First-principles data

[DFT-r2SCAN] SiO(SO4) in C2/c: net moment = 0.00 μB/atom
[DFT-r2SCAN] rhombohedral SrSc3S4 in R-3m: net moment = 0.00 μB/atom
[DFT-r2SCAN] Ta3Ru8Al3Sn2 in Pm-3m: net moment = 0.00 μB/atom
[DFT-r2SCAN] orthorhombic LiMgCd3InO6 in Fdd2: net moment = 0.00 μB/atom
[DFT-HSE06] monazite-type LaAsO4 in P21/c: net moment = 0.00 μB/atom
[r2SCAN+rVV10] B5C2N5 in Cc: net moment = 0.00 μB/atom
[r2SCAN+U+rVV10] FeAsO3(SO4) in P-3: net moment = 0.00 μB/atom
[r2SCAN+rVV10] cubic Ag2S in Pn-3m: net moment = 0.00 μB/atom
[BEEF-vdW] orthorhombic ErScNi in Pnma (remark: 4f moments left out): net moment = 0.00 μB/atom
[DFT-r2SCAN] monoclinic Sc3Ti4WN8 in C2/m: net moment = 0.00 μB/atom
[DFT-r2SCAN] monoclinic Ca3Pt2 in C2/m: net moment = 0.00 μB/atom
[DFT-r2SCAN] rhombohedral InTe in R3m: net moment = 0.00 μB/atom